Computed values

Mo<sub>2</sub>SbAs<sub>3</sub>O<sub>12</sub> (space group Pm), temperature: 900, bands: hse06, carriers: electrons, doping: 19 by AMSET without the carriers' screening of phonons (r2SCAN's bands fitted to HSE06's, without spin-orbit coupling) => n-type carrier mobility at 900 K computed with AMSET 1 cm² V⁻¹ s⁻¹, AMSET electron mobility along the second-best axis at 900 K 2 cm² V⁻¹ s⁻¹, Fröhlich scattering fraction for electrons in the impurity-free crystal at 900 K 65 %, electron POP scattering rate at 900 K (undoped crystal) 597.8 per ps, μ<sub>e</sub> (n = 10¹⁹ cm⁻³, 900 K, AMSET) 1 cm² V⁻¹ s⁻¹, electrical conductivity σ calculated with AMSET for 10¹⁹ cm⁻³ electron doping at 900 K 2 S/cm
Y4Zr3O12 (space group P-1) by AMSET without the carriers' screening of phonons (r2SCAN's bands fitted to HSE06's, with spin-orbit coupling) => n-type carrier mobility at 900 K computed with AMSET 1 cm² V⁻¹ s⁻¹, maximum n-type power factor at 900 K (AMSET) 1.3 μW/(cm K²), Seebeck coefficient calculated with AMSET at 900 K and an electron concentration of 10¹⁹ cm⁻³ -500 uV/K, peak n-type ZT at 900 K with an assumed lattice thermal conductivity 0.12, AMSET electron mobility along the second-best axis at 900 K 1 cm² V⁻¹ s⁻¹, electron POP scattering rate at 900 K (undoped crystal) 924.5 per ps
α-magnesium pyrovanadate (space group P2<sub>1</sub>/c) by AMSET without the carriers' screening of phonons (r2SCAN's bands fitted to HSE06's, with spin-orbit coupling) => n-type carrier mobility at 900 K computed with AMSET 0.0 cm² V⁻¹ s⁻¹, maximum n-type power factor at 900 K (AMSET) 0.2 μW/(cm K²), Seebeck coefficient calculated with AMSET at 900 K and an electron concentration of 10¹⁹ cm⁻³ -693 uV/K, peak n-type ZT at 900 K with an assumed lattice thermal conductivity 0.02, AMSET electron mobility along the second-best axis at 900 K 0.0 cm² V⁻¹ s⁻¹, electron POP scattering rate at 900 K (undoped crystal) 677.8 per ps
thallium indium sulfide-III by AMSET without the carriers' screening of phonons (r2SCAN's bands fitted to HSE06's, with spin-orbit coupling) => n-type carrier mobility at 900 K computed with AMSET 18 cm² V⁻¹ s⁻¹, maximum n-type power factor at 900 K (AMSET) 7.5 μW/(cm K²), Seebeck coefficient calculated with AMSET at 900 K and an electron concentration of 10¹⁹ cm⁻³ -344 uV/K, peak n-type ZT at 900 K with an assumed lattice thermal conductivity 0.47, AMSET electron mobility along the second-best axis at 900 K 20 cm² V⁻¹ s⁻¹, electron POP scattering rate at 900 K (undoped crystal) 276.2 per ps
wurtzite MgSe (space group P63mc) by AMSET without the carriers' screening of phonons (r2SCAN's bands fitted to HSE06's, with spin-orbit coupling) => n-type carrier mobility at 900 K computed with AMSET 35 cm² V⁻¹ s⁻¹, maximum n-type power factor at 900 K (AMSET) 3.7 μW/(cm K²), Seebeck coefficient calculated with AMSET at 900 K and an electron concentration of 10¹⁹ cm⁻³ -244 uV/K, peak n-type ZT at 900 K with an assumed lattice thermal conductivity 0.26, AMSET electron mobility along the second-best axis at 900 K 35 cm² V⁻¹ s⁻¹, electron POP scattering rate at 900 K (undoped crystal) 207.5 per ps
SrBi2O6 (space group P-31m) by AMSET without the carriers' screening of phonons (r2SCAN's bands fitted to HSE06's, with spin-orbit coupling) => n-type carrier mobility at 900 K computed with AMSET 7 cm² V⁻¹ s⁻¹, maximum n-type power factor at 900 K (AMSET) 2.1 μW/(cm K²), Seebeck coefficient calculated with AMSET at 900 K and an electron concentration of 10¹⁹ cm⁻³ -322 uV/K, peak n-type ZT at 900 K with an assumed lattice thermal conductivity 0.17, AMSET electron mobility along the second-best axis at 900 K 8 cm² V⁻¹ s⁻¹, electron POP scattering rate at 900 K (undoped crystal) 505.6 per ps
alpha-tin(II) tungstate by AMSET without the carriers' screening of phonons (r2SCAN's bands fitted to HSE06's, with spin-orbit coupling) => n-type carrier mobility at 900 K computed with AMSET 1 cm² V⁻¹ s⁻¹, maximum n-type power factor at 900 K (AMSET) 3.2 μW/(cm K²), Seebeck coefficient calculated with AMSET at 900 K and an electron concentration of 10¹⁹ cm⁻³ -509 uV/K, peak n-type ZT at 900 K with an assumed lattice thermal conductivity 0.25, AMSET electron mobility along the second-best axis at 900 K 1 cm² V⁻¹ s⁻¹, electron POP scattering rate at 900 K (undoped crystal) 818.6 per ps
TlYTe<sub>2</sub> (space group R-3m), temperature: 900, carriers: electrons, doping: 19 by AMSET, without screening, in r2SCAN with spin-orbit coupling => n-type carrier mobility at 900 K computed with AMSET 5 cm² V⁻¹ s⁻¹, Seebeck coefficient calculated with AMSET at 900 K and an electron concentration of 10¹⁹ cm⁻³ -536 uV/K, maximum n-type power factor at 900 K (AMSET) 15.8 μW/(cm K²)
ZnAlAsSe (space group R3m) by AMSET without the carriers' screening of phonons (r2SCAN's bands fitted to HSE06's, with spin-orbit coupling) => n-type carrier mobility at 900 K computed with AMSET 117 cm² V⁻¹ s⁻¹, maximum n-type power factor at 900 K (AMSET) 21.9 μW/(cm K²), Seebeck coefficient calculated with AMSET at 900 K and an electron concentration of 10¹⁹ cm⁻³ -238 uV/K, peak n-type ZT at 900 K with an assumed lattice thermal conductivity 0.55, AMSET electron mobility along the second-best axis at 900 K 116 cm² V⁻¹ s⁻¹, electron POP scattering rate at 900 K (undoped crystal) 76.6 per ps
nitratine (nitrate of soda) by AMSET without the carriers' screening of phonons (r2SCAN's bands fitted to HSE06's, with spin-orbit coupling) => n-type carrier mobility at 900 K computed with AMSET 0.0 cm² V⁻¹ s⁻¹, maximum n-type power factor at 900 K (AMSET) 0.9 μW/(cm K²), Seebeck coefficient calculated with AMSET at 900 K and an electron concentration of 10¹⁹ cm⁻³ -562 uV/K, peak n-type ZT at 900 K with an assumed lattice thermal conductivity 0.08, AMSET electron mobility along the second-best axis at 900 K 0.0 cm² V⁻¹ s⁻¹, electron POP scattering rate at 900 K (undoped crystal) 3017.9 per ps
BaZn(CO<sub>3</sub>)F<sub>2</sub> (space group P6<sub>3</sub>/m) by AMSET without the carriers' screening of phonons (r2SCAN's bands fitted to HSE06's, with spin-orbit coupling) => n-type carrier mobility at 900 K computed with AMSET 3 cm² V⁻¹ s⁻¹, maximum n-type power factor at 900 K (AMSET) 1.3 μW/(cm K²), Seebeck coefficient calculated with AMSET at 900 K and an electron concentration of 10¹⁹ cm⁻³ -353 uV/K, peak n-type ZT at 900 K with an assumed lattice thermal conductivity 0.11, AMSET electron mobility along the second-best axis at 900 K 3 cm² V⁻¹ s⁻¹, electron POP scattering rate at 900 K (undoped crystal) 982.1 per ps
ordered Mg<sub>0.25</sub>Zn<sub>0.75</sub>S (space group P-43m) by AMSET without the carriers' screening of phonons (r2SCAN's bands fitted to HSE06's, with spin-orbit coupling) => n-type carrier mobility at 900 K computed with AMSET 39 cm² V⁻¹ s⁻¹, maximum n-type power factor at 900 K (AMSET) 4.1 μW/(cm K²), Seebeck coefficient calculated with AMSET at 900 K and an electron concentration of 10¹⁹ cm⁻³ -247 uV/K, peak n-type ZT at 900 K with an assumed lattice thermal conductivity 0.29, AMSET electron mobility along the second-best axis at 900 K 39 cm² V⁻¹ s⁻¹, electron POP scattering rate at 900 K (undoped crystal) 174.7 per ps
ordered CdTe<sub>0.25</sub>Se<sub>0.75</sub> (space group Pmm2) by AMSET without the carriers' screening of phonons (r2SCAN's bands fitted to HSE06's, with spin-orbit coupling) => n-type carrier mobility at 900 K computed with AMSET 109 cm² V⁻¹ s⁻¹, maximum n-type power factor at 900 K (AMSET) 4.4 μW/(cm K²), Seebeck coefficient calculated with AMSET at 900 K and an electron concentration of 10¹⁹ cm⁻³ -176 uV/K, peak n-type ZT at 900 K with an assumed lattice thermal conductivity 0.32, AMSET electron mobility along the second-best axis at 900 K 109 cm² V⁻¹ s⁻¹, electron POP scattering rate at 900 K (undoped crystal) 113.1 per ps
SrBiO3 (space group P21/c) by AMSET without the carriers' screening of phonons (r2SCAN's bands fitted to HSE06's, with spin-orbit coupling) => n-type carrier mobility at 900 K computed with AMSET 12 cm² V⁻¹ s⁻¹, maximum n-type power factor at 900 K (AMSET) 7.0 μW/(cm K²), Seebeck coefficient calculated with AMSET at 900 K and an electron concentration of 10¹⁹ cm⁻³ -347 uV/K, peak n-type ZT at 900 K with an assumed lattice thermal conductivity 0.38, AMSET electron mobility along the second-best axis at 900 K 11 cm² V⁻¹ s⁻¹, electron POP scattering rate at 900 K (undoped crystal) 333.7 per ps
La<sub>4</sub>In<sub>4</sub>O<sub>11</sub> (space group P1) by AMSET without the carriers' screening of phonons (r2SCAN's bands fitted to HSE06's, with spin-orbit coupling) => n-type carrier mobility at 900 K computed with AMSET 2 cm² V⁻¹ s⁻¹, maximum n-type power factor at 900 K (AMSET) 2.6 μW/(cm K²), Seebeck coefficient calculated with AMSET at 900 K and an electron concentration of 10¹⁹ cm⁻³ -462 uV/K, peak n-type ZT at 900 K with an assumed lattice thermal conductivity 0.21, AMSET electron mobility along the second-best axis at 900 K 1 cm² V⁻¹ s⁻¹, electron POP scattering rate at 900 K (undoped crystal) 876.9 per ps
Tl2Cu2SnTe4 (space group Fmm2) by AMSET without the carriers' screening of phonons (r2SCAN's bands fitted to HSE06's, with spin-orbit coupling) => n-type carrier mobility at 900 K computed with AMSET 20 cm² V⁻¹ s⁻¹, maximum n-type power factor at 900 K (AMSET) 16.1 μW/(cm K²), Seebeck coefficient calculated with AMSET at 900 K and an electron concentration of 10¹⁹ cm⁻³ -372 uV/K, peak n-type ZT at 900 K with an assumed lattice thermal conductivity 0.85, AMSET electron mobility along the second-best axis at 900 K 20 cm² V⁻¹ s⁻¹, electron POP scattering rate at 900 K (undoped crystal) 200.8 per ps
AlSiS (space group R-3m), temperature: 900, bands: hse06, carriers: electrons, doping: 19 by AMSET without the carriers' screening of phonons (r2SCAN's bands fitted to HSE06's, with spin-orbit coupling) => n-type carrier mobility at 900 K computed with AMSET 19 cm² V⁻¹ s⁻¹, AMSET electron mobility along the second-best axis at 900 K 21 cm² V⁻¹ s⁻¹, Fröhlich scattering fraction for electrons in the impurity-free crystal at 900 K 80 %, electron POP scattering rate at 900 K (undoped crystal) 117.8 per ps, μ<sub>e</sub> (n = 10¹⁹ cm⁻³, 900 K, AMSET) 16 cm² V⁻¹ s⁻¹, electrical conductivity σ calculated with AMSET for 10¹⁹ cm⁻³ electron doping at 900 K 26 S/cm
ZnBe<sub>3</sub>Se<sub>4</sub> (space group P-43m) by AMSET without the carriers' screening of phonons (r2SCAN's bands fitted to HSE06's, with spin-orbit coupling) => n-type carrier mobility at 900 K computed with AMSET 24 cm² V⁻¹ s⁻¹, maximum n-type power factor at 900 K (AMSET) 23.7 μW/(cm K²), Seebeck coefficient calculated with AMSET at 900 K and an electron concentration of 10¹⁹ cm⁻³ -437 uV/K, peak n-type ZT at 900 K with an assumed lattice thermal conductivity 1.05, AMSET electron mobility along the second-best axis at 900 K 24 cm² V⁻¹ s⁻¹, electron POP scattering rate at 900 K (undoped crystal) 160.9 per ps
ordered CdTe<sub>0.5</sub>Se<sub>0.5</sub> (space group R3m) by AMSET without the carriers' screening of phonons (r2SCAN's bands fitted to HSE06's, with spin-orbit coupling) => n-type carrier mobility at 900 K computed with AMSET 109 cm² V⁻¹ s⁻¹, maximum n-type power factor at 900 K (AMSET) 4.9 μW/(cm K²), Seebeck coefficient calculated with AMSET at 900 K and an electron concentration of 10¹⁹ cm⁻³ -183 uV/K, peak n-type ZT at 900 K with an assumed lattice thermal conductivity 0.34, AMSET electron mobility along the second-best axis at 900 K 111 cm² V⁻¹ s⁻¹, electron POP scattering rate at 900 K (undoped crystal) 106.4 per ps
YVO<sub>4</sub> (yttrium vanadate) (space group I4<sub>1</sub>/amd) by AMSET without the carriers' screening of phonons (r2SCAN's bands fitted to HSE06's, with spin-orbit coupling) => n-type carrier mobility at 900 K computed with AMSET 2 cm² V⁻¹ s⁻¹, maximum n-type power factor at 900 K (AMSET) 2.4 μW/(cm K²), Seebeck coefficient calculated with AMSET at 900 K and an electron concentration of 10¹⁹ cm⁻³ -434 uV/K, peak n-type ZT at 900 K with an assumed lattice thermal conductivity 0.19, AMSET electron mobility along the second-best axis at 900 K 2 cm² V⁻¹ s⁻¹, electron POP scattering rate at 900 K (undoped crystal) 678.6 per ps
BaSrMgP2 (space group Cmc21), temperature: 900, bands: hse06, carriers: electrons, doping: 19 by AMSET without the carriers' screening of phonons (r2SCAN's bands fitted to HSE06's, with spin-orbit coupling) => n-type carrier mobility at 900 K computed with AMSET 14 cm² V⁻¹ s⁻¹, AMSET electron mobility along the second-best axis at 900 K 7 cm² V⁻¹ s⁻¹, Fröhlich scattering fraction for electrons in the impurity-free crystal at 900 K 96 %, electron POP scattering rate at 900 K (undoped crystal) 274.2 per ps, μ<sub>e</sub> (n = 10¹⁹ cm⁻³, 900 K, AMSET) 13 cm² V⁻¹ s⁻¹, electrical conductivity σ calculated with AMSET for 10¹⁹ cm⁻³ electron doping at 900 K 21 S/cm
ZnGaPS (space group R3m) by AMSET without the carriers' screening of phonons (r2SCAN's bands fitted to HSE06's, with spin-orbit coupling) => n-type carrier mobility at 900 K computed with AMSET 33 cm² V⁻¹ s⁻¹, maximum n-type power factor at 900 K (AMSET) 40.5 μW/(cm K²), Seebeck coefficient calculated with AMSET at 900 K and an electron concentration of 10¹⁹ cm⁻³ -443 uV/K, peak n-type ZT at 900 K with an assumed lattice thermal conductivity 1.32, AMSET electron mobility along the second-best axis at 900 K 29 cm² V⁻¹ s⁻¹, electron POP scattering rate at 900 K (undoped crystal) 114.2 per ps
BaSrZnP2 (space group Cmc21) by AMSET without the carriers' screening of phonons (r2SCAN's bands fitted to HSE06's, with spin-orbit coupling) => n-type carrier mobility at 900 K computed with AMSET 17 cm² V⁻¹ s⁻¹, maximum n-type power factor at 900 K (AMSET) 7.8 μW/(cm K²), Seebeck coefficient calculated with AMSET at 900 K and an electron concentration of 10¹⁹ cm⁻³ -355 uV/K, peak n-type ZT at 900 K with an assumed lattice thermal conductivity 0.48, AMSET electron mobility along the second-best axis at 900 K 9 cm² V⁻¹ s⁻¹, electron POP scattering rate at 900 K (undoped crystal) 228.8 per ps
Y<sub>4</sub>In<sub>4</sub>O<sub>11</sub> (space group P1) by AMSET without the carriers' screening of phonons (r2SCAN's bands fitted to HSE06's, with spin-orbit coupling) => n-type carrier mobility at 900 K computed with AMSET 2 cm² V⁻¹ s⁻¹, maximum n-type power factor at 900 K (AMSET) 2.8 μW/(cm K²), Seebeck coefficient calculated with AMSET at 900 K and an electron concentration of 10¹⁹ cm⁻³ -457 uV/K, peak n-type ZT at 900 K with an assumed lattice thermal conductivity 0.23, AMSET electron mobility along the second-best axis at 900 K 1 cm² V⁻¹ s⁻¹, electron POP scattering rate at 900 K (undoped crystal) 834.1 per ps